Simulation summary

Si–N bond scission in aqueous Si(NH$_{2}$)$_{3}$-NHBH$_{2}$, a molecular model of SiBN, by H2O with the aid of H$_{3}$PO$_{4}$, 3 additional explicit water molecules, 1 M etchant, associative mechanism by ωB97M-V/SMD//B3LYP-D4 (remark: this method missed its lab check) -> complexation free energy at 25 °C (reactant complex minus separated reactants) -8.7 kJ mol⁻¹, Gibbs energy of activation Δ‡G for TS1 measured from the isolated reactants (formation of the Si-O bond, 25 °C) 8.0 kJ mol⁻¹, ΔG for forming the first intermediate, an adduct, from the separate reactants at 25 °C -16.9 kJ mol⁻¹, ΔG‡ of TS2 (2 H transfers) measured from the separated reactants at 25 °C -11.3 kJ mol⁻¹, G$_{rel}$ of intermediate 2 (adduct, 25 °C, reference: reactants at infinite separation) -64.0 kJ mol⁻¹, Int3 adduct free energy vs. free reactants (25 °C) -46.7 kJ mol⁻¹
aqueous oxidation of the Si-H bond of Si(CH3)3-H (a cluster model of hydrogen-rich SiC or SiCO) by H2O2, one-step oxidation pathway at c$_{etchant}$ = 1 M, model with 3 additional explicit H₂O by LC-ωPBE-D3(BJ)/SMD//B3LYP-D4 (remark: this method missed its lab check) -> complexation free energy at 25 °C (reactant complex minus separated reactants) 27.3 kJ mol⁻¹, Gibbs free energy of activation relative to the separated reactants at 25 °C (Si–O and H–O forming, Si–H and O–O breaking, 4 H transferred) 186.7 kJ mol⁻¹, relative free energy of the product complex (PC) at 25 °C, with the sum of the isolated reactants set to zero -420.3 kJ mol⁻¹
the aqueous cleavage of the Si-N bond of Si(NH2)2-NH in the ring Si(NH2)2NH(SiH2NH)3 (a cluster model of silicon nitride) by acid hydrolysis with H3O⁺, 3 further explicit waters, etchant at 1 mol/L, associative path by ωB97M-V/SMD//B3LYP-D4 (remark: this method missed its lab check) -> complexation free energy at 25 °C (reactant complex minus separated reactants) -16.0 kJ mol⁻¹, Gibbs energy of activation Δ‡G for TS1 measured from the isolated reactants (formation of the Si-O bond, 25 °C) 2.9 kJ mol⁻¹, ΔG for forming the first intermediate, an adduct, from the separate reactants at 25 °C -9.7 kJ mol⁻¹, free energy of the hydrogen-transfer transition state TS2 with respect to the isolated reactants at 25 °C -5.7 kJ mol⁻¹, G$_{rel}$ of intermediate 2 (adduct, 25 °C, reference: reactants at infinite separation) -16.6 kJ mol⁻¹, ΔG(separated reactants → TS3) at 25 °C with 2 H transfers in TS3 7.7 kJ mol⁻¹
the aqueous cleavage of the Si-N bond of Si(NH2)3-NH2 (a cluster model of silicon nitride) by HF, 2 further explicit waters, etchant at 1 mol/L, associative path by PBE0-D3(BJ)/SMD//B3LYP-D4 (remark: this method missed its lab check) -> complexation free energy at 25 °C (reactant complex minus separated reactants) -8.7 kJ mol⁻¹, Gibbs energy of activation Δ‡G for TS1 measured from the isolated reactants (formation of the Si-F bond, 25 °C) 9.1 kJ mol⁻¹, ΔG for forming the first intermediate, an adduct, from the separate reactants at 25 °C -47.7 kJ mol⁻¹, G$_{rel}$ of intermediate 2 (adduct, 25 °C, reference: reactants at infinite separation) -47.4 kJ mol⁻¹, ΔG‡(TS2) with respect to the separated reactants for Si–N bond scission at 25 °C -28.8 kJ mol⁻¹, relative free energy of the product complex (PC) at 25 °C, with the sum of the isolated reactants set to zero -91.1 kJ mol⁻¹
aqueous-phase H$_{3}$PO$_{4}$ attack cleaving the Hf–N linkage of the HfF$_{3}$-NHHf(OH)$_{3}$ cluster representing an oxidized hafnium nitride surface, pathway with the entering group first bound to the metal, at 1 M etchant with 3 more explicit waters by PBE0-D3(BJ)/SMD//B3LYP-D4 (remark: this method missed its lab check; includes the metal's uptake of water; the metal may hold too few waters; forms with a further bridge, which can be much lower, were left out) -> complexation free energy at 25 °C (reactant complex minus separated reactants) -167.1 kJ mol⁻¹, Gibbs energy of activation Δ‡G for TS1 measured from the isolated reactants (formation of the Hf-O bond, 25 °C) -147.9 kJ mol⁻¹, free energy at 25 °C of the intermediate with the bond unbroken and a new non-aqua ligand on the metal centre, relative to the isolated reactants -212.4 kJ mol⁻¹, ΔG‡(TS2) with respect to the separated reactants for Hf–N bond scission at 25 °C -148.5 kJ mol⁻¹, relative free energy of the product complex (PC) at 25 °C, with the sum of the isolated reactants set to zero -264.1 kJ mol⁻¹
hydrolysis of the Si-Si bond in SiH$_{2}$(SiH$_{3}$)-SiH$_{3}$ (a cluster model of silicon) in aqueous solution, pure water, 6 explicit water molecules added, direct reaction, no adduct formed by ωB97M-V/C-PCM//B3LYP-D4 (remark: this method missed its lab check) -> complexation free energy at 25 °C (reactant complex minus separated reactants) 28.3 kJ mol⁻¹, ΔG‡(TS1) vs. separated reactants, Si-O forms, Si-Si breaks, 2 H transfers, 25 °C 137.8 kJ mol⁻¹, free energy at 25 °C of the bond-cleaved intermediate with a new group on the centre, relative to the isolated reactants 121.6 kJ mol⁻¹, relative free energy of the product complex (PC) at 25 °C, with the sum of the isolated reactants set to zero -39.7 kJ mol⁻¹
aqueous cleavage of the Si-Ge bond of Si(OH)2-Ge on an edge of a ten-atom cage cut from silicon and capped with H, as on a (100) face, with Si elsewhere (a cluster model of SiGe) by HF, 3 additional explicit water molecules, 1 M etchant, associative mechanism by PBE0-D3(BJ)/SMD//B3LYP-D4 (remark: this method missed its lab check) -> complexation free energy at 25 °C (reactant complex minus separated reactants) 13.2 kJ mol⁻¹, ΔG‡(TS1) vs. separated reactants (Si–F formation + H transfer, 25 °C) 53.4 kJ mol⁻¹, ΔG for forming the first intermediate, an adduct, from the separate reactants at 25 °C 45.4 kJ mol⁻¹, Gibbs free energy of the second intermediate (bond cleaved, new group on the central atom) relative to the separated reactants at 25 °C 30.0 kJ mol⁻¹, ΔG(separated reactants → TS3) at 25 °C with 2 H transfers in TS3 36.5 kJ mol⁻¹, relative free energy of the product complex (PC) at 25 °C, with the sum of the isolated reactants set to zero -57.3 kJ mol⁻¹
Ge-Si bond oxidation in an aqueous medium with HO$_{2}$⁻ as the oxidant (SiGe represented by a Ge(SiH$_{3}$)F$_{2}$-SiH$_{3}$ cluster), 3 extra explicit H2O, [etchant] = 1 M, multistep oxidation pathway by r²SCAN-D4/SMD//B3LYP-D4 (remark: this method missed its lab check) -> complexation free energy at 25 °C (reactant complex minus separated reactants) 8.6 kJ mol⁻¹, ΔG for forming the first intermediate, an adduct, from the separate reactants at 25 °C 2.4 kJ mol⁻¹, Gibbs energy of the second transition state relative to the separated reactants (Si-O forms and Ge-O breaks, 25 °C) 12.3 kJ/mol, ΔG$_{INT2}$ vs. infinitely separated reactants, intact bond, 25 °C -12.4 kJ mol⁻¹, ΔG(INT3) vs. separated reactants, bond cleaved with no group replacing it, T = 25 °C -42.7 kJ mol⁻¹, Gibbs energy of the fourth transition state relative to the separated reactants (Ge-O forms and O-O breaks, 25 °C) -33.1 kJ/mol
Si cluster model Si(OH)$_{3}$-SiH$_{2}$SiH$_{3}$ undergoing Si-Si oxidation by aqueous peroxyacetic acid, 3 extra explicit H2O, [etchant] = 1 M, multistep oxidation pathway by ωB97M-V/C-PCM//B3LYP-D4 (remark: this method missed its lab check) -> complexation free energy at 25 °C (reactant complex minus separated reactants) 22.6 kJ mol⁻¹, ΔG‡(TS1) vs. separated reactants (Si–O formation + H transfer, 25 °C) 71.7 kJ mol⁻¹, relative Gibbs energy of the intermediate adduct (25 °C, separated reactants taken as zero) 64.8 kJ mol⁻¹, relative free energy ΔG of transition state 2 (Si–O formation with rupture of Si–Si and O–O) at 25 °C with the separated reactants taken as zero 78.4 kJ mol⁻¹, relative free energy of the product complex (PC) at 25 °C, with the sum of the isolated reactants set to zero -523.6 kJ mol⁻¹
wet-chemical oxidation of the Si-H bond in a Si(SiH$_{3}$)$_{3}$-H cluster representing silicon by aqueous HO$_{2}$⁻, 1 extra explicit H2O, 1 M etchant, multistep oxidation by ωB97M-V/SMD//B3LYP-D4 (remark: this method missed its lab check; with so few waters the separated reactants lie too high, so the etchant seems too reactive) -> complexation free energy at 25 °C (reactant complex minus separated reactants) 27.7 kJ mol⁻¹, relative Gibbs energy of the intermediate adduct (25 °C, separated reactants taken as zero) 11.6 kJ mol⁻¹, relative free energy of the product complex (PC) at 25 °C, with the sum of the isolated reactants set to zero -406.9 kJ mol⁻¹
Si-N cleavage reaction in silicon nitride wet etching by aqueous HF$_{2}$⁻ (model cluster SiF$_{3}$-NHSiH$_{3}$), 2 additional explicit water molecules, 1 M etchant, associative mechanism by PBE0-D3(BJ)/SMD//B3LYP-D4 (remark: this method missed its lab check) -> complexation free energy at 25 °C (reactant complex minus separated reactants) 20.8 kJ mol⁻¹, ΔG‡(TS1) vs. separated reactants (Si–F formation + H transfer, 25 °C) 25.2 kJ mol⁻¹, ΔG for forming the first intermediate, an adduct, from the separate reactants at 25 °C -17.2 kJ mol⁻¹, G$_{rel}$ of intermediate 2 (adduct, 25 °C, reference: reactants at infinite separation) -1.0 kJ mol⁻¹, Int3 adduct free energy vs. free reactants (25 °C) -48.6 kJ mol⁻¹, G(TS4) − G(separated reactants) for Si-N cleavage at 25 °C -19.9 kJ mol⁻¹
the aqueous cleavage of the Ti-O bond of TiF3-OTi(OH)3 (a cluster model of TiO2) by F⁻, 3 further explicit waters, etchant at 1 mol/L, a path on which the metal first binds the new group by r²SCAN-D4/SMD//B3LYP-D4 (remark: this method missed its lab check; includes the metal's uptake of water; the metal may hold too few waters; forms with a further bridge, which can be much lower, were left out) -> complexation free energy at 25 °C (reactant complex minus separated reactants) -48.5 kJ mol⁻¹, ΔG‡(TS1) vs. separated reactants (Ti–F formation + H transfer, 25 °C) -27.7 kJ mol⁻¹
Ga-O bond breaking by acid hydrolysis (H$_{3}$O⁺, aqueous) in the Ga(OH)F(H$_{2}$O)-OGa(OH)$_{2}$(H$_{2}$O) cluster model of Ga$_{2}$O$_{3}$, hydrolysis in 1 M etchant with 3 extra explicit solvent waters by ωB97M-V/C-PCM//B3LYP-D4 (remark: this method missed its lab check; includes the metal's uptake of water; the metal may hold too few waters; forms with a further bridge, which can be much lower, were left out) -> complexation free energy at 25 °C (reactant complex minus separated reactants) -50.0 kJ mol⁻¹, Gibbs free energy of activation for Ga–O bond cleavage at 25 °C relative to the separated reactants 16.3 kJ mol⁻¹, relative free energy of the product complex (PC) at 25 °C, with the sum of the isolated reactants set to zero -37.1 kJ mol⁻¹
aqueous-phase Si–N bond breaking by NH$_{3}$ in silicon nitride modeled by the Si(NHSiH$_{3}$)$_{3}$-NH$_{2}$ cluster, 3 additional explicit water molecules, 1 M etchant, associative mechanism by ωB97M-V/C-PCM//B3LYP-D4 (remark: this method missed its lab check) -> complexation free energy at 25 °C (reactant complex minus separated reactants) 32.1 kJ mol⁻¹, ΔG‡(TS1) vs. separated reactants (Si–O formation + H transfer, 25 °C) 76.3 kJ mol⁻¹, ΔG for forming the first intermediate, an adduct, from the separate reactants at 25 °C 73.9 kJ mol⁻¹, free energy of the hydrogen-transfer transition state TS2 with respect to the isolated reactants at 25 °C 78.5 kJ mol⁻¹, G$_{rel}$ of intermediate 2 (adduct, 25 °C, reference: reactants at infinite separation) 11.1 kJ mol⁻¹, Gibbs free energy of TS3 (Si-N bond formation) relative to the separated reactants at 25 °C 76.6 kJ mol⁻¹
aqueous oxidation of the Si-H bond of Si-H at a corner of a ten-atom cage cut from silicon and capped with H, as on a (111) face (a cluster model of silicon) by H2SO5, concerted oxidation pathway, 3 extra explicit waters, 1 mol L⁻¹ pre-associated etchant by ωB97M-V/C-PCM//B3LYP-D4 (remark: this method missed its lab check) -> complexation free energy at 25 °C (reactant complex minus separated reactants) 32.4 kJ mol⁻¹, relative free energy of the product complex (PC) at 25 °C, with the sum of the isolated reactants set to zero -392.0 kJ mol⁻¹
the aqueous oxidation of the Si-C bond of Si(OH)2F-CH2SiH3 (a cluster model of SiC or SiCO) by H2O2, 3 further explicit waters, etchant at 1 mol/L, multistep oxidation by ωB97M-V/C-PCM//B3LYP-D4 (remark: this method missed its lab check) -> complexation free energy at 25 °C (reactant complex minus separated reactants) 21.5 kJ mol⁻¹, relative Gibbs energy of the intermediate adduct (25 °C, separated reactants taken as zero) 70.9 kJ mol⁻¹, relative free energy of the product complex (PC) at 25 °C, with the sum of the isolated reactants set to zero -295.5 kJ mol⁻¹
the aqueous cleavage of the Si-Cl bond of Si(SiH3)3-Cl (a cluster model of silicon after a halogen's etch) by OH⁻, no further explicit waters, etchant at 1 mol/L, direct path with no adduct by ωB97M-V/SMD//B3LYP-D4 (remark: this method missed its lab check; with so few waters the separated reactants lie too high, so the etchant seems too reactive) -> complexation free energy at 25 °C (reactant complex minus separated reactants) 18.1 kJ mol⁻¹, relative free energy of the product complex (PC) at 25 °C, with the sum of the isolated reactants set to zero -123.9 kJ mol⁻¹
aqueous Ge-Si scission with HF as the etching species (GeH$_{2}$(SiH$_{3}$)-SiH$_{3}$ cluster for SiGe), direct mechanism with no adduct intermediate, 2 additional explicit waters, etchant concentration 1 mol/L by ωB97M-V/SMD//B3LYP-D4 (remark: this method missed its lab check) -> complexation free energy at 25 °C (reactant complex minus separated reactants) 31.2 kJ mol⁻¹, free energy of activation for Ge–F bond formation with Ge–Si bond cleavage and 3 hydrogen transfers at 25 °C, measured from the isolated reactants 190.6 kJ mol⁻¹, relative free energy of the product complex (PC) at 25 °C, with the sum of the isolated reactants set to zero 14.8 kJ mol⁻¹
Si-Ge bond oxidation in an aqueous medium with H$_{2}$O$_{2}$ as the oxidizing agent (SiGe represented by a SiH$_{2}$(GeH$_{3}$)-GeH$_{3}$ cluster), 1 additional explicit water molecule(s), etchant 1 mol/L, single-step oxidation by ωB97M-V/SMD//B3LYP-D4 (remark: this method missed its lab check) -> complexation free energy at 25 °C (reactant complex minus separated reactants) 27.7 kJ mol⁻¹, relative free energy of the TS (Si-Ge and O-O cleavage with Si-O and Ge-O formation, separated reactants = 0, 25 °C) 139.7 kJ mol⁻¹, relative free energy of the product complex (PC) at 25 °C, with the sum of the isolated reactants set to zero -398.1 kJ mol⁻¹
reaction of HCl with the titanium silicate model compound Ti(OH)$_{3}$-OSi(OH)$_{3}$ to break the Ti–O bond under aqueous conditions, with 3 extra waters treated explicitly, 1 mol L⁻¹ preassembled etchant, metal first coordinates the incoming group by ωB97M-V/SMD//B3LYP-D4 (remark: this method missed its lab check; includes the metal's uptake of water; the metal may hold too few waters; forms with a further bridge, which can be much lower, were left out) -> complexation free energy at 25 °C (reactant complex minus separated reactants) -38.4 kJ mol⁻¹, free energy of the hydrogen-transfer transition state TS2 with respect to the isolated reactants at 25 °C 3.2 kJ mol⁻¹, free energy of intermediate 2, with the bond unbroken and a new non-aqua ligand on the metal centre, relative to the isolated reactants at 25 °C -7.3 kJ mol⁻¹, relative free energy of the product complex (PC) at 25 °C, with the sum of the isolated reactants set to zero -12.4 kJ mol⁻¹
hydrolysis by water of the Si-Si bond of SiH$_{3}$-SiH$_{3}$ in aqueous solution (cluster model of silicon), 4 additional explicit water molecules, pure water, associative mechanism by r²SCAN-D4/SMD//B3LYP-D4 (remark: this method missed its lab check) -> complexation free energy at 25 °C (reactant complex minus separated reactants) 22.5 kJ mol⁻¹, ΔG for forming the first intermediate, an adduct, from the separate reactants at 25 °C 104.3 kJ mol⁻¹, G(TS2) − G(separated reactants) for the Si–Si bond-breaking step at 25 °C 120.4 kJ mol⁻¹, Gibbs free energy of the second intermediate (bond cleaved, new group on the central atom) relative to the separated reactants at 25 °C 98.2 kJ mol⁻¹, ΔG(separated reactants → TS3) at 25 °C with 2 H transfers in TS3 98.1 kJ mol⁻¹, relative free energy of the product complex (PC) at 25 °C, with the sum of the isolated reactants set to zero -47.4 kJ mol⁻¹
Zr-O bond breaking by acid hydrolysis (H$_{3}$O⁺, aqueous) in the Zr(OH)$_{3}$-OZr(OH)$_{3}$ cluster model of ZrO$_{2}$, hydrolysis in 1 M etchant with 3 extra explicit solvent waters by ωB97M-V/C-PCM//B3LYP-D4 (remark: this method missed its lab check; includes the metal's uptake of water; the metal may hold too few waters; forms with a further bridge, which can be much lower, were left out) -> complexation free energy at 25 °C (reactant complex minus separated reactants) -150.8 kJ mol⁻¹, Gibbs free energy of activation for Zr–O bond cleavage at 25 °C relative to the separated reactants -91.9 kJ mol⁻¹
neutral aqueous hydrolysis of Si(GeH$_{3}$)(OH)F–GeH$_{3}$ (a cluster mimicking SiGe) at the Si–Ge bond, 3 additional explicit water molecules, pure water, associative mechanism by PBE0-D3(BJ)/SMD//B3LYP-D4 (remark: this method missed its lab check) -> complexation free energy at 25 °C (reactant complex minus separated reactants) 6.7 kJ mol⁻¹, Gibbs free energy of the first transition state (Si-O bond formation and 2 H transfers) relative to the separated reactants at 25 °C 53.7 kJ mol⁻¹, ΔG for forming the first intermediate, an adduct, from the separate reactants at 25 °C 55.4 kJ mol⁻¹, ΔG‡(TS2) with respect to the separated reactants for Si–Ge bond scission at 25 °C 66.0 kJ mol⁻¹, Gibbs free energy of the second intermediate (bond cleaved, new group on the central atom) relative to the separated reactants at 25 °C 42.9 kJ mol⁻¹, ΔG(separated reactants → TS3) at 25 °C with 2 H transfers in TS3 43.1 kJ mol⁻¹
Si-Ge bond breaking by OH⁻(aq) in SiGe modeled as a SiH(GeH$_{3}$)(SiH$_{3}$)-GeH$_{3}$ cluster, 3 additional explicit water molecules, 1 M etchant, associative mechanism by PBE0-D3(BJ)/SMD//B3LYP-D4 (remark: this method missed its lab check) -> complexation free energy at 25 °C (reactant complex minus separated reactants) 28.5 kJ mol⁻¹, Gibbs energy of activation Δ‡G for TS1 measured from the isolated reactants (formation of the Si-O bond, 25 °C) 56.6 kJ mol⁻¹, ΔG for forming the first intermediate, an adduct, from the separate reactants at 25 °C 32.2 kJ mol⁻¹, Gibbs free energy of the second intermediate (bond cleaved, new group on the central atom) relative to the separated reactants at 25 °C 33.2 kJ mol⁻¹, G$_{rel}$ of the 3rd TS (H transfer, T = 25 °C, zero at separated reactants) 37.0 kJ mol⁻¹, relative free energy of the product complex (PC) at 25 °C, with the sum of the isolated reactants set to zero -25.9 kJ mol⁻¹
the aqueous cleavage of the W-O bond of WO2(OH)-OWO2OH (a cluster model of WO3) by H3PO4, 6 further explicit waters, etchant at 1 mol/L, a path on which the metal first binds the new group by r²SCAN-D4/SMD//B3LYP-D4 (remark: this method missed its lab check; includes the metal's uptake of water; the metal may hold too few waters; forms with a further bridge, which can be much lower, were left out) -> complexation free energy at 25 °C (reactant complex minus separated reactants) -58.3 kJ mol⁻¹, Gibbs energy of activation Δ‡G for TS1 measured from the isolated reactants (formation of the W-O bond, 25 °C) -34.9 kJ mol⁻¹, free energy at 25 °C of the intermediate with the bond unbroken and a new non-aqua ligand on the metal centre, relative to the isolated reactants -60.8 kJ mol⁻¹, relative free energy of the product complex (PC) at 25 °C, with the sum of the isolated reactants set to zero -51.0 kJ mol⁻¹
Si-N bond breaking in silicon nitride (modeled by the cluster Si(NH$_{2}$)$_{2}$(OH)-N(SiH$_{3}$)$_{2}$) by an aqueous F⁻/NH$_{4}$⁺ etchant, 3 more waters included explicitly, 1 mol dm⁻³ etchant with its components already associated, proceeds associatively by r²SCAN-D4/SMD//B3LYP-D4 (remark: this method missed its lab check) -> complexation free energy at 25 °C (reactant complex minus separated reactants) 3.4 kJ mol⁻¹, Gibbs energy of activation Δ‡G for TS1 measured from the isolated reactants (formation of the Si-F bond, 25 °C) 42.9 kJ mol⁻¹, ΔG for forming the first intermediate, an adduct, from the separate reactants at 25 °C -6.5 kJ mol⁻¹, free energy of the hydrogen-transfer transition state TS2 with respect to the isolated reactants at 25 °C 24.5 kJ mol⁻¹, G$_{rel}$ of intermediate 2 (adduct, 25 °C, reference: reactants at infinite separation) 16.7 kJ mol⁻¹, Gibbs free energy of TS3 (Si–O bond formation with H transfer) relative to the separated reactants at 25 °C 39.7 kJ mol⁻¹
H$_{3}$PO$_{4}$-aided aqueous hydrolysis of Si-O in Si(CH$_{2}$SiH$_{3}$)(OH)$_{2}$-OSiH$_{3}$, a cluster model of a low-κ film or a silane monolayer, 3 additional explicit water molecules, 1 M etchant, associative mechanism by PBE0-D3(BJ)/SMD//B3LYP-D4 (remark: this method missed its lab check) -> complexation free energy at 25 °C (reactant complex minus separated reactants) 9.7 kJ mol⁻¹, relative Gibbs energy of the intermediate adduct (25 °C, separated reactants taken as zero) 94.7 kJ mol⁻¹, relative free energy of the product complex (PC) at 25 °C, with the sum of the isolated reactants set to zero 20.3 kJ mol⁻¹
rupture of the Si–N bond of Si(NH$_{2}$)$_{2}$F-NHSiH$_{3}$ (a molecular model of silicon nitride) by the HF$_{2}$⁻ anion together with the NH$_{4}$⁺ cation in water, 3 more waters included explicitly, 1 mol dm⁻³ etchant with its components already associated, proceeds associatively by LC-ωPBE-D3(BJ)/SMD//B3LYP-D4 (remark: this method missed its lab check) -> complexation free energy at 25 °C (reactant complex minus separated reactants) 19.9 kJ mol⁻¹, G$_{rel}$ of intermediate 2 (adduct, 25 °C, reference: reactants at infinite separation) -24.8 kJ mol⁻¹, Gibbs free energy of TS3 (Si-O bond formation) relative to the separated reactants at 25 °C -6.7 kJ mol⁻¹, Int3 adduct free energy vs. free reactants (25 °C) -53.0 kJ mol⁻¹
the aqueous cleavage of the Si-O bond of Si(OH)2-O in the ring Si(OH)2O(SiH2O)3 (a cluster model of SiO2) by water (helped by NH3), 3 further explicit waters, etchant at 1 mol/L, associative path by r²SCAN-D4/SMD//B3LYP-D4 (remark: this method missed its lab check) -> complexation free energy at 25 °C (reactant complex minus separated reactants) 0.8 kJ mol⁻¹, ΔG‡(TS1) vs. separated reactants (Si–O formation + H transfer, 25 °C) 40.4 kJ mol⁻¹, relative Gibbs energy of the intermediate adduct (25 °C, separated reactants taken as zero) 32.4 kJ mol⁻¹, ΔG‡(TS2) with respect to the separated reactants for Si–O bond scission at 25 °C 54.2 kJ mol⁻¹, relative free energy of the product complex (PC) at 25 °C, with the sum of the isolated reactants set to zero -3.5 kJ mol⁻¹
aqueous cleavage of the Si-O bond of Si-OH at a corner of the cube Si8O12, whose other corners bear H (a cluster model of SiO2) by acid hydrolysis with H3O⁺, 3 additional explicit water molecules, 1 M etchant, associative mechanism by PBE0-D3(BJ)/SMD//B3LYP-D4 (remark: this method missed its lab check; probably too high, as the hydronium must stay beside the bond) -> complexation free energy at 25 °C (reactant complex minus separated reactants) 30.5 kJ mol⁻¹, Gibbs free energy of the first transition state (Si-O bond formation and 2 H transfers) relative to the separated reactants at 25 °C 90.4 kJ mol⁻¹, relative Gibbs energy of the intermediate adduct (25 °C, separated reactants taken as zero) 83.3 kJ mol⁻¹, free energy at 25 °C of the transition state TS2 for Si–O cleavage with 2-fold H transfer relative to the reactants at infinite separation 94.5 kJ mol⁻¹, relative free energy of the product complex (PC) at 25 °C, with the sum of the isolated reactants set to zero 31.8 kJ mol⁻¹
attack of aqueous HF on SiH(SiH$_{3}$)$_{2}$–H (molecular model of Si) with Si–H bond rupture, 6 additional explicit water molecules, 1 M etchant, associative mechanism by PBE0-D3(BJ)/SMD//B3LYP-D4 (remark: this method missed its lab check) -> complexation free energy at 25 °C (reactant complex minus separated reactants) 29.2 kJ mol⁻¹, Gibbs free energy of the first transition state (Si-F bond formation and 2 H transfers) relative to the separated reactants at 25 °C 80.1 kJ mol⁻¹, relative Gibbs energy of the intermediate adduct (25 °C, separated reactants taken as zero) 72.2 kJ mol⁻¹, free energy of the Si–H cleavage/H-transfer transition state TS2 at 25 °C relative to the reactants at infinite separation 80.2 kJ mol⁻¹, relative free energy of the product complex (PC) at 25 °C, with the sum of the isolated reactants set to zero -8.4 kJ mol⁻¹
aqueous oxidation of the Si-H bond of SiH(CH3)2-H (a cluster model of hydrogen-rich SiC or SiCO) by peracetic acid, one-step oxidation pathway at c$_{etchant}$ = 1 M, model with 3 additional explicit H₂O by ωB97M-V/SMD//B3LYP-D4 (remark: this method missed its lab check) -> complexation free energy at 25 °C (reactant complex minus separated reactants) 22.3 kJ mol⁻¹, relative free energy of the product complex (PC) at 25 °C, with the sum of the isolated reactants set to zero -414.3 kJ mol⁻¹